orthorhombic Ni₄Si₃ (Pnma); r²SCAN; mass density 6.45 g/cm^3; signed distance to the hull of all other phases (positive above) 118 meV/atom; cohesive energy per atom 5.04 eV/atom; density of states at the Fermi level 0.34 per eV per atom
orthorhombic Ga₂SiN₃ (Imm2); r²SCAN; mass density 5.00 g/cm^3; signed distance to the hull of all other phases (positive above) 75 meV/atom; cohesive energy per atom 4.91 eV/atom
tetragonal Pb₃ZrO₅ (P4/nmm); r²SCAN+rVV10; mass density 8.73 g/cm^3; signed distance to the hull of all other phases (positive above) 85 meV/atom; cohesive energy per atom 5.31 eV/atom
Ge2Bi5 (R-3m); r²SCAN+rVV10; mass density 9.68 g/cm^3; signed distance to the hull of all other phases (positive above) 174 meV/atom; cohesive energy per atom 2.81 eV/atom; density of states at the Fermi level 0.50 per eV per atom
tetragonal FeAlTeO₆ (P4̄2₁m); r²SCAN; mass density 5.55 g/cm^3; signed distance to the hull of all other phases (positive above) 12 meV/atom; cohesive energy per atom 4.95 eV/atom
hexagonal Mn₃RuGaSb₅ (P6₃mc); r²SCAN+rVV10; mass density 6.94 g/cm^3; signed distance to the hull of all other phases (positive above) 128 meV/atom; cohesive energy per atom 3.55 eV/atom; density of states at the Fermi level 0.31 per eV per atom
hexagonal FeRu₂B (P6̄m2); r²SCAN; mass density 9.53 g/cm^3; signed distance to the hull of all other phases (positive above) 183 meV/atom; cohesive energy per atom 5.86 eV/atom; density of states at the Fermi level 0.56 per eV per atom
trigonal SiSeF₈ (P3̄); r²SCAN+rVV10; mass density 3.13 g/cm^3; signed distance to the hull of all other phases (positive above) -15 meV/atom; cohesive energy per atom 4.09 eV/atom
cubic Y₄RuCd (F4̄3m); r²SCAN; mass density 5.98 g/cm^3; signed distance to the hull of all other phases (positive above) 1 meV/atom; cohesive energy per atom 4.30 eV/atom; density of states at the Fermi level 0.85 per eV per atom
cubic Os₂TiGe (Fm3̄m); r²SCAN+rVV10; mass density 14.89 g/cm^3; signed distance to the hull of all other phases (positive above) 0 meV/atom; cohesive energy per atom 6.98 eV/atom; density of states at the Fermi level 0.02 per eV per atom
cubic Mn₂Al (Fd3̄m); PBEsol; mass density 6.45 g/cm^3; signed distance to the hull of all other phases (positive above) 187 meV/atom; density of states at the Fermi level 1.01 per eV per atom
monoclinic Ta₃Ni₂Ga (C2/m); r²SCAN; mass density 13.91 g/cm^3; signed distance to the hull of all other phases (positive above) 1 meV/atom; cohesive energy per atom 6.33 eV/atom; density of states at the Fermi level 0.68 per eV per atom
monoclinic SrY₂BiSe₆ (P2₁/c); r²SCAN; mass density 5.85 g/cm^3; signed distance to the hull of all other phases (positive above) 62 meV/atom; cohesive energy per atom 4.39 eV/atom
tetragonal V₂O(PO₄); r²SCAN+U; mass density 3.92 g/cm^3; density of states at the Fermi level 0.057 per eV per atom
orthorhombic AcSbS₃ (Pnma), nonmagnetic calculation; r²SCAN+rVV10; mass density 6.03 g/cm^3; cohesive energy per atom 4.62 eV/atom
InAlNbTe5 (P-1); r²SCAN+rVV10; mass density 5.57 g/cm^3; signed distance to the hull of all other phases (positive above) 28 meV/atom; cohesive energy per atom 3.68 eV/atom; density of states at the Fermi level 0.12 per eV per atom